Calculated properties

Within rev-vdW-DF2, the reaction (CH3)2NNH2* → N(CH3)2* + NH2* on Mo(110) precovered with 10.7 F per nm² (1.12 nm² cell) (remark: this method missed its lab check on clean surfaces' barriers; the layer has a lower arrangement that the search missed; the layer rearranges into a higher form than its reference, and a lower one may exist) is found to have an energy of the transition state less that on the clean surface, both relative to the gas of -0.02 eV.
the reaction Ru(dmbd)(CO)3* → Ru(dmbd)(CO)2* + CO* on Ru(10-15) precovered with 11.8 H per nm² (1.69 nm² cell, dmbd: 2,3-dimethylbutadiene) was studied in optB88-vdW//rev-vdW-DF2 (remark: the same calculation in rev-vdW-DF2 missed its lab check on clean surfaces' barriers; the clean surface was searched harder than the layer; it binds differently on the clean surface), where its energy of the transition state less that on the clean surface, both relative to the gas equals 2.27 eV.